Computed values

GGA-PBEsol gives an aluminum-on-gallium substitution in gallium(III) antimonide (electrically neutral) (remark: the host's gap nearly or wholly closes in this functional) an Al–Sb bond-stretching stiffness for each of the 4 Sb atoms closest to Al of 5.3 eV/Å².